Simulation summary

formula & space group & case & method & remark & result \\
\hline
indium(III) phosphide & - & substitutional B on the In site adjacent to an In monovacancy, in the lowest form on its migration path & PBEsol & the same calculation in r2SCAN missed its lab check & lowest eigenvalue of the elastic dipole tensor in charge state -3, with the Fermi level at the VBM (positive for lattice expansion) -26.9 eV; intermediate principal double-force moment of the defect (elastic dipole, positive = expansive), charge -3, Fermi level at the top of the valence band -26.2 eV; maximum principal elastic dipole, charge -3, EF − E_VBM = 0 (positive for expansion) -22.0 eV \\
α-aluminum oxide & R-3c & substitutional C on the Al site adjacent to an O monovacancy, in its lowest form at each charge & DD-r2SCAN & not checked against measurements & lowest eigenvalue of the elastic dipole tensor in charge state +1, with the Fermi level at the VBM (positive for lattice expansion) -6.6 eV; intermediate principal double-force moment of the defect (elastic dipole, positive = expansive), charge +1, Fermi level at the top of the valence band -3.6 eV; maximum principal elastic dipole, charge +1, EF − E_VBM = 0 (positive for expansion) 14.7 eV \\
wurtzite BeO & P63mc & B on Be's site, in its lowest form at each charge & HSE06 & not checked against measurements & lowest eigenvalue of the elastic dipole tensor in charge state +1, with the Fermi level at the VBM (positive for lattice expansion) -5.4 eV; intermediate principal double-force moment of the defect (elastic dipole, positive = expansive), charge +1, Fermi level at the top of the valence band -5.4 eV; maximum principal elastic dipole, charge +1, EF − E_VBM = 0 (positive for expansion) 0.9 eV \\
aluminum nitride & - & substitutional B on the Al site adjacent to substitutional Mg on the Al site, in its lowest form at each charge & HSE06 & not checked against measurements & lowest eigenvalue of the elastic dipole tensor in charge state +1, with the Fermi level at the VBM (positive for lattice expansion) -3.4 eV; intermediate principal double-force moment of the defect (elastic dipole, positive = expansive), charge +1, Fermi level at the top of the valence band 2.3 eV; maximum principal elastic dipole, charge +1, EF − E_VBM = 0 (positive for expansion) 6.9 eV \\
beta-silicon nitride & P63/m & substitutional Nb on the Si site, in its lowest form at each charge & DD-r2SCAN & the supercell may bias an open shell's anisotropy; not checked against measurements & lowest eigenvalue of the elastic dipole tensor in charge state -1, with the Fermi level at the VBM (positive for lattice expansion) 10.7 eV; intermediate principal double-force moment of the defect (elastic dipole, positive = expansive), charge -1, Fermi level at the top of the valence band 24.7 eV; maximum principal elastic dipole, charge -1, EF − E_VBM = 0 (positive for expansion) 25.9 eV \\
β-gallium(III) oxide & - & substitutional C on the O site adjacent to substitutional Si on the Ga site, in its lowest form at each charge & r²SCAN & the supercell may bias an open shell's anisotropy; not checked against measurements & P_min (q = 0), lowest principal value of the elastic dipole tensor Pij (P > 0 for expansion) -4.7 eV; P2 (q = 0), elastic dipole tensor eigenvalue with P1 ≤ P2 ≤ P3 (positive for expansion) 0.3 eV; elastic dipole tensor, max. principal value (q = 0, > 0 for expansion) 3.6 eV \\
tetragonal rutile stannic oxide & - & C interstitial defect, in the lowest form on its migration path & HSE06 & a rival form or path lies close; not checked against measurements & lowest eigenvalue of the elastic dipole tensor in charge state +4, with the Fermi level at the VBM (positive for lattice expansion) 2.8 eV; intermediate principal double-force moment of the defect (elastic dipole, positive = expansive), charge +4, Fermi level at the top of the valence band 3.5 eV; maximum principal elastic dipole, charge +4, EF − E_VBM = 0 (positive for expansion) 23.8 eV \\
ferroelectric orthorhombic hafnia & - & Hf monovacancy adjacent to a H interstitial defect, in its lowest form at each charge & DD-r2SCAN & not checked against measurements & lowest eigenvalue of the elastic dipole tensor in charge state -3, with the Fermi level at the VBM (positive for lattice expansion) 5.0 eV; intermediate principal double-force moment of the defect (elastic dipole, positive = expansive), charge -3, Fermi level at the top of the valence band 12.7 eV; maximum principal elastic dipole, charge -3, EF − E_VBM = 0 (positive for expansion) 14.8 eV \\
zinc-blende Si0.5Ge0.5 & F-43m & substitutional Ga on the Si site adjacent to substitutional P on the Ge site, an ordered alloy, in its lowest form at each charge & HSE06 & not checked against measurements & P_min (q = 0), lowest principal value of the elastic dipole tensor Pij (P > 0 for expansion) -1.4 eV; P2 (q = 0), elastic dipole tensor eigenvalue with P1 ≤ P2 ≤ P3 (positive for expansion) -1.4 eV; elastic dipole tensor, max. principal value (q = 0, > 0 for expansion) -1.1 eV \\
monoclinic ZrO2 & P21/c & Be on Zr's site, in its lowest form at each charge & HSE06 & not checked against measurements & lowest eigenvalue of the elastic dipole tensor in charge state -2, with the Fermi level at the VBM (positive for lattice expansion) -1.8 eV; intermediate principal double-force moment of the defect (elastic dipole, positive = expansive), charge -2, Fermi level at the top of the valence band 0.4 eV; maximum principal elastic dipole, charge -2, EF − E_VBM = 0 (positive for expansion) 10.1 eV \\
alpha-molybdenum disilicide & - & substitutional Sn on the Mo site & RPBE & not checked against measurements & P_min, lowest principal value of the elastic dipole tensor Pij (P > 0 for expansion) 10.5 eV; second-largest principal component of the elastic dipole tensor (positive if the defect expands the lattice) 19.8 eV; largest principal value of the elastic dipole tensor (positive for lattice expansion) 19.8 eV \\
C & Fd-3m & B on C's site next to B on C's site, in its lowest form at each charge & DD-r2SCAN & - & lowest eigenvalue of the elastic dipole tensor in charge state -1, with the Fermi level at the VBM (positive for lattice expansion) 7.2 eV; intermediate principal double-force moment of the defect (elastic dipole, positive = expansive), charge -1, Fermi level at the top of the valence band 13.5 eV; maximum principal elastic dipole, charge -1, EF − E_VBM = 0 (positive for expansion) 13.5 eV \\